Simulation summary

Formula & Symmetry & Theory & Density [g/cm^3] & Energy relative to competing phases [meV/atom] & Cohesive energy [eV/atom] \\
\hline
LuZrO$_3$F & P2$_1$, No. 4 & r2SCAN & 7.46 & 35 & 7.15 \\
Sr3MgGeP4 & Pc & r2SCAN & 3.46 & 67 & 3.73 \\